AM05 run on rhombohedral Nb₅CN₄ (space group R3̄m, No. 166), at 3 GPa finished: density of states N(E) averaged over approximately EF ± 0.2 eV = 0.416 states/eV per atom
DFT (PBEsol) run on orthorhombic MgAgCu (space group Imma, No. 74) finished: maximum distance from Ag to its first-shell neighbors = 3.074 angstrom
DFT (PBE) run on monoclinic Ge₂Bi₂Te₅ (space group Cm, No. 8), -1% biaxial strain in the (100) plane (remark: doubtful: the gap is so narrow that the bands may be inverted) finished: CBM effective mass = 0.17 m₀
DFT (r2SCAN) run on tetragonal ordered NiZnP₀.₅As₀.₅ (space group P4mm, No. 99) finished: density of states N(E) averaged over approximately EF ± 0.2 eV = 0.413 states/eV per atom
PET-OMat-S (machine-learned potential) run on orthorhombic calcium digermanide (CaGe₂) (space group Cmmm, No. 65) finished: atomic volume = 23.6 Å3/atom
PET-MAD-S 1.6+D3(BJ) (machine-learned potential) run on trigonal Ga₂AlN₃ (space group P3m1, No. 156) finished: atomic volume = 11.0 Å3/atom
MACE-MPA-0+D3(BJ) (machine-learned potential) run on orthorhombic Ba₂SrTi₃O₉ (space group Cmmm, No. 65) finished: atomic volume = 12.6 Å3/atom
DFT (PBEsol) run on Cu2NiAg (space group F-43m) finished: density of states N(E) averaged over approximately EF ± 0.2 eV = 0.470 states/eV per atom, mean magnitude of the group velocity on the Fermi surface = 5.681 10⁵ m/s